Calculated properties

When orthorhombic K$_{2}$Li$_{4}$PSb (space group Pmm2, orthorhombic) is calculated with mBJ (remark: doubtful), the hole effective mass (harmonic mean over directions) is 0.526 mₑ.

When tetragonal InNi$_{2}$Ga (space group P4/mmm, tetragonal) is calculated with SevenNet-l3i5 (machine-learned potential), the lowest zone-center optical phonon frequency (negative if imaginary) is 89.89 cm^-1.

When tetragonal Cu$_{2}$GaAlSe$_{4}$ (space group I-4, tetragonal) is calculated with r2SCAN+D4, the theoretical smallest direct gap is 0.988 eV.

When orthorhombic HfCoZn (space group Cmcm, orthorhombic) is calculated with HSE06, the theoretical band gap E$_{g}$ is 0.00 eV.

We ran EV93 on SSeTe4Zr3 (space group No. 156) (under biaxial strain of +2% in the (0001) plane, other dimensions fixed) and found that its density of states N(E) averaged over approximately E$_{F}$ ± 0.2 eV is 0.144 states/eV per atom.

When TaRu2Pt (space group I-4m2) is calculated with r2SCAN-L, the atomic volume is 15.1 Å³ per atom.

We ran PBEsol on cubic Sr$_{2}$ScSbO$_{6}$ (space group Fm-3m, cubic) (remark: doubtful) and found that its electron band mass is 0.57 mₑ.

We ran HSE06 on tetragonal Ti$_{4}$Ni$_{4}$In$_{2}$BiSb (space group I-4, tetragonal) (ε$_{biax}$ = -1% in the (001) plane) and found that its theoretical smallest direct gap is 0.559 eV, its strain energy is 2.803 meV atom⁻¹ and its mean biaxial stress (tension positive) is -2.634 GPa.

We ran PBEsol on trigonal Ti$_{3}$VC$_{2}$Ge$_{2}$ (space group P3m1, trigonal) and found that its c$_{33}$ is 317.0 GPa, its c$_{44}$ is 143.5 GPa, its isotropic Poisson ratio (VRH) is 0.240, its polycrystalline longitudinal sound velocity is 7.378 km/s, its shear sound speed (polycrystalline) is 4.313 km/s and its Debye temperature from elastic constants is 612.0 K.

We ran r2SCAN on orthorhombic Cu$_{5}$Ga (space group Cmmm, orthorhombic) (ε$_{biax}$ = +2% in the (001) plane) (remark: without LO-TO splitting) and found that its top zone-centre optical mode is 235 cm^-1.

We ran PBEsol on Na2TlCl3 (space group Immm) and found that its bulk modulus B$_{0}$ is 24 GPa.

As measured, unstrained BN (hexagonal, P63/mmc) has a band gap of 5.8 eV (298 K). When h-BN (space group P63/mmc) (-0.5% uniaxial strain along [11-20]) is calculated with HSE06, the theoretical band gap E$_{g}$ is 5.47 eV.